Simulation summary

GGA-PBEsol predicts that Co2Si (P-62m) has a net magnetic moment of 0.53 μB per atom.
GGA-PBEsol predicts that MgMnF4 (Cmmm) has a net magnetic moment of 0.83 μB per atom.
GGA-PBEsol predicts that MgCdCo4O6 (Cm) (remark: not the ground state) has a net magnetic moment of 1.00 μB per atom.
TPSS gives NiGa2S4 (C2/m) a net magnetic moment of 0.00 μB per atom.